Computed values

hexagonal La2O3 (P-3m1, trigonal), N–Zr complex (N(O)–Zr(La)), charge state 0, on a 4-coordinated O site, C_3v site symmetry by HSE06 at r2SCAN's lattice -> length of the defect's N-Zr bond 1.952 Å